First-principles data

Crystal; Symmetry; Method; Remark; Result
LaCoAsO6; No. 5; r2SCAN+U; -; mean atomic volume 12 Å^3/atom
Fe5B2As; No. 140; DFT-r2SCAN; -; "Fe 3d PDOS at E_F (states/eV/Fe atom) 0.58; B 2p PDOS at E_F (states/eV/B atom) 0.091; As 4s PDOS at E_F (states/eV/As atom) 0.023; As 4p PDOS at E_F (states/eV/As atom) 0.11"
K2CuCdF6; P4/mmm; DFT-r2SCAN; -; "m_h* (ab plane) 6.3 mₑ; hole effective mass along c 0.95 mₑ"
Ba2CuZn; No. 194; r2SCAN+rVV10; -; "mean atoms-in-molecules (AIM) charge on Ba 0.74 e; mean atoms-in-molecules (AIM) charge on Cu -0.82 e; mean atoms-in-molecules (AIM) charge on Zn -0.66 e"
Gd5Ir2; No. 15; DFT-r2SCAN; -; nearest-neighbour Gd–Ir distance 2.78 angstrom
MnFePd6; No. 123; DFT-r2SCAN; metallic, and in good metals electrons carry most of the heat; "K/μ 2.62; longitudinal wave velocity 4.97 km s⁻¹; shear-wave speed c_s 2.50 km s⁻¹; Debye sound velocity v_D 2.80 km s⁻¹; θ_Debye 342 K; κ_ph,min 0.93 W/m-K"
Ag3Bi3TiS8; R-3m; DFT-r2SCAN; -; "electron effective mass in the ab plane 1.9 mₑ; m_e* along c 2.9 mₑ"
Zn2Te3O7(TeO3); No. 62; r2SCAN+SOC; -; "valence-band spin splitting 0.00 meV; valence-band spin-splitting constant 0.00 eV Å; spin-splitting energy ΔE (CB) 0.00 meV; k-linear conduction-band spin-splitting coefficient 0.00 eV Å"